DFT results

Q: What does DFT (r2SCAN) give for an In atom (bonded to 6 O; 3.52 Å from the defect) at an O vacancy holding two H (charge 0; as two H on metals; the missing O was bonded to 3 In; nearest metals In at 2.0 Å, In at 2.1 Å, In at 2.3 Å, In at 2.8 Å and In at 3.3 Å) in amorphous oxide of In and Zn in the atomic ratio 5:1 (remark: such values missed their lab check, which had only other elements; a learned potential made the glass; the sign means little, as η is near 1)?
A: The quadrupole coupling constant C_Q of ¹¹⁵In is -200 MHz and the η (EFG) is 0.97.

Task: estimate the ωB97X-D3(BJ) result for gaseous B(NMe2)2 (name: bis(dimethylamido)boron).
Answer: center–ligand internuclear distance R(B–N) 1.408 Å and angle between two B–N bonds 129 °

Task: estimate the DFT (r2SCAN) result for H_O (one H on an O site) in amorphous In-Ga-Sn oxide with In:Ga:Sn = 4:1:1 (charge +1, H coordinated by 2 In (1.83 Å, 1.95 Å), nearest-neighbour O of H at 2.42 Å) (remark: a learned potential made the glass; this method's wavenumbers just missed their lab check).
Answer: highest-frequency H vibrational mode (harmonic) 1612 cm-1 and Bader charge on H -0.44 e

Q: What does TASK on r2SCAN+rVV10 geometries give for an MFM capacitor at V = 0 (film: Pca21 Hf₀.₅Zr₀.₅O₂ (001), both electrodes: TaC (111) with C termination) (8 cation planes thick, ordered alloy, rock-salt TaC strained to fit the film, single domain, polarization counted from cubic fluorite) (remark: not checked against measurements; an electrode reconstructed; an interface reacted)?
A: The internal electric field along the film normal (positive along the polarization) is 1.2 MV/cm.

Task: estimate the CCSD(T)//ωB97X-D3(BJ) result for the exchange reaction Rh(CH₂CHCH₂)(CO)₂(g) + AlCl₃(g) → RhCl(CO)₂(g) + Al(CH₂CHCH₂)Cl₂(g) (remark: not checked against measurements).
Answer: enthalpy change of the reaction at 298 K 179.0 kJ/mol

Q: What does optB88-vdW//rev-vdW-DF2 give for the surface dissociation step CHNH₂* + * → CHNH* + H* on Si/Ti-terminated Ti₅Si₃(0001) (remark: not checked against measurements; the program warned about an electronic state)?
A: The surface reaction energy ΔE, each adsorbate in its own cell is -1.73 eV.

Task: estimate the HSE06 on r2SCAN geometries result for an O atom (bonded to 3 In and 1 Ga at 1.98 to 2.17 Å) in amorphous In-Ga-Zn oxide (In:Ga:Zn = 3:1:2) (defect-free, quenched sample 4) (remark: such values missed their lab check; a learned potential made the glass).
Answer: ¹⁷O quadrupole coupling C_Q (eQV_zz/h) 1.96 MHz

Task: estimate the ωB97M-V//ωB97X-D3(BJ) result for removal of a neutral C₂H₄ fragment from CoCl₂(C₂H₄)⁺ in vacuum to leave CoCl₂⁺ (remark: not checked against measurements; a ground state's spin is unsure).
Answer: 0 K dissociation energy 1.79 eV

Q: What does DFT (r2SCAN) give for a monovacancy in face-centered cubic Ir (remark: the same calculation in PBEsol missed its lab check)?
A: The relaxation volume is -5.3 Å^3, the formation energy sensitivity to equibiaxial tensile strain in the (111) plane, ∂E_form/∂ε is 186 meV/% and the formation energy change per unit tensile strain under [100] uniaxial stress is 55 meV/%.

Q: What does r2SCAN+rVV10 + harmonic transition-state theory on rescaled r2SCAN geometries and vibrations give for Hᵢ diffusion in Ti [P6₃/mmc] (tunnelling ignored, direction of most rapid transport, little anisotropy, exposed to 1 bar of H₂ gas, dilute limit assumed, formation of compounds disregarded) (remark: the same calculation in r2SCAN missed its lab check on activation energies; beyond the dilute limit, so only a formal value)?
A: The log₁₀[Φ/(atoms m⁻¹ s⁻¹)] at 100 °C is 18.8, the log₁₀[Φ/(atoms m⁻¹ s⁻¹)] at 400 °C is 19.1 and the log₁₀[Φ/(atoms m⁻¹ s⁻¹)] at 800 °C is 19.2.

Task: estimate the r2SCAN with HSE06 band edges result for Al on C's site in 4H-SiC [P63mc] (on the 2b site with 4 Si neighbours at a mean 1.88 Å, in the growth that favours it most, with chemical potentials relative to the elements of 0 eV for Al and -0.59 eV for C) (remark: an unsure finite-size correction; not checked against measurements).
Answer: formation energy at the VBM for charge state +4 3.85 eV

Task: estimate the r2SCAN+rVV10 result for monoclinic (P21/c) ZrO2 (clamped to the polar phase's (001) plane at +2% biaxial strain, in its own lowest orientation).
Answer: theoretical density 5.802 g cm⁻³ and effective frequency of the polar phonons 351 cm-1